First-principles data

When LaYCN2O2 [P3m1] (at 20 GPa) is calculated with SevenNet-l3i5 (machine-learned potential), the lowest zone-centre optic mode frequency (negative when imaginary) is 85.90 cm-1. When Mo4STe7 [P3m1] (-3% uniaxial strain along [0001], other dimensions held) is calculated with rVV10 (remark: without LO-TO splitting), the highest Γ-point phonon frequency is 348 cm-1. When monoclinic Fe6Co4MnNi [C2/m] is calculated with rVV10 (remark: doubtful: it includes the strain energy of another functional's geometry), the enthalpy of formation is 0.04 eV/atom. We ran AM05 on Ta4Mo5 [P-3m1] and found that its density of electronic states g(E) within roughly 0.2 eV on either side of the Fermi level is 0.546 states/eV per atom. We ran rev-vdW-DF2 on AlBN2 [Cm] (+0.75% biaxial strain in the (001) plane) and found that its volume is 9.2 A^3/atom. We ran rVV10 on rhombohedral SnHfS4 [R3m] and found that its enthalpy of formation is -0.84 eV/atom. When Ba2CaTe3 [P-3m1] is calculated with r2SCAN, the bulk modulus K is 33 GPa. When trigonal ordered GaP0.5As0.5 [P3m1] (+0.5% (0001) biaxial strain) is calculated with LDA, the theoretical direct gap E_g,dir is 0.674 eV. When GaP0.5As0.5 (alloy, F-43m) is measured, the smallest direct gap is 2.04 eV (polycrystal, 1e+17 carriers per cm³, 300 K, electroreflectance).